Computed values

Gallium-site zinc adjacent to fluorine in an interstitial position in GaN (charge 0, C1 symmetry, local vibrational mode: the highest of 2, mainly a stretch of N-F) was studied in r2SCAN (remark: the structure may be metastable in r2SCAN; may lie within the host's longitudinal optical band), where its kinetic energy distribution (KED) fraction for the F atom in the defect equals 0.38, its fractional contribution to the kinetic energy of the mode from one nitrogen atom located 1.52 Å from the defect fluorine equals 0.34, its mode KE fraction on one nearby N equals 0.13 and its angle of the mode eigenvector to the crystallographic c axis at the defect's fluorine atom equals 77 deg.
Within r2SCAN, Be on In's site next to P on In's site in zinc-blende InP in F-43m (charge +1, Cs symmetry, local vibrational mode: the 14th highest of 14 found about its light atoms, in a phonon gap) (remark: further local modes may be missing; the cell may be too small) is found to have a kinetic energy distribution (KED) fraction for the P atom in the defect of 0.23, a fraction of the mode's kinetic energy on one P atom 2.27 Å from the defect P (larger fraction of 2 such atoms) of 0.14, a squared amplitude of the mode's normalized mass-weighted eigenvector on one P atom 2.29 Å from the defect's P of 0.10, a fractional contribution to the mode kinetic energy from the lesser contributor of 2 phosphorus atoms 2.27 Å from the defect's phosphorus of 0.08, a squared amplitude of the mode's normalized mass-weighted eigenvector on one P atom 2.28 Å from the defect's P of 0.07 and a kinetic energy distribution (KED) fraction for the Be atom in the defect of 0.04.
Carbon-site boron adjacent to fluorine in an interstitial position in 4H-SiC in P6₃mc (4H polytype, charge +2, Cs symmetry, local vibrational mode: the 2nd highest of 2, an asymmetric Si-B-Si stretch) was studied in r2SCAN, where its kinetic energy distribution (KED) fraction for the B atom in the defect equals 0.75, its greater of the fractional contributions to the mode kinetic energy from the 2 Si neighbours 1.90 Å away from the B of the defect equals 0.11, its mode KE fraction on one Si at 1.90 Å from defect B (lower of 2 values) equals 0.10 and its angle of the mode eigenvector to the crystallographic c axis at the defect's boron atom equals 89 deg.
Within r2SCAN, yttrium-site aluminum adjacent to a vacancy on the oxygen sublattice in cubic Y₂O₃ (charge +2, C1 symmetry, local vibrational mode: the 3rd highest of 3) (remark: the structure may be metastable in r2SCAN; may lie within the host's longitudinal optical band) is found to have a kinetic energy distribution (KED) fraction for the Al atom in the defect of 0.18, a KE(O)/KE(mode) for O at 1.83 Å from defect Al (higher ratio of 2 such atoms) of 0.10, a fractional contribution to the kinetic energy of the mode from one oxygen atom located 1.86 Å from the defect aluminum of 0.08, a mode KE fraction on one nearby O of 0.07, a fractional contribution to the kinetic energy of the mode from one oxygen atom located 1.82 Å from the defect aluminum of 0.04 and a KE(O)/KE(mode) for O at 1.83 Å from defect Al (lower ratio of 2 such atoms) of 0.04.
Oxygen-site nitrogen adjacent to zinc-site sodium in ZnO (charge -1, C3v symmetry, local vibrational mode: the 2nd highest of 2, in a phonon gap) was studied in r2SCAN, where its 2nd largest fractional contribution to the mode kinetic energy among the 3 Zn neighbours 1.92 Å away from the N of the defect equals 0.03, its 3rd highest kinetic energy distribution (KED) fraction among the 3 zinc atoms 1.92 Å from the defect's nitrogen equals 0.03 and its angle of the mode eigenvector to the crystallographic c axis at the defect's nitrogen atom equals 0 deg.
Within r2SCAN, oxygen-site fluorine adjacent to germanium-site silicon in tetragonal GeO₂ (charge +1, C2v symmetry, local vibrational mode: the 2nd highest of 2, in a phonon gap) (remark: may lie within the host's longitudinal optical band) is found to have a kinetic energy distribution (KED) fraction for the Si atom in the defect of 0.14, a modal KE fraction (nearby Ge, higher value of 2) of 0.12, a mode kinetic energy fraction on the smaller contributor of 2 nearby Ge atoms of 0.11, a fractional contribution to the kinetic energy of the mode from one oxygen atom located 1.70 Å from the defect silicon of 0.10, a proportion of the vibrational mode's kinetic energy carried by an O neighbour 1.77 Å away from the Si of the defect (greatest share of 4 such neighbours) of 0.08 and a proportion of the vibrational mode's kinetic energy carried by an O neighbour 1.77 Å away from the Si of the defect (2nd greatest share of 4 such neighbours) of 0.07.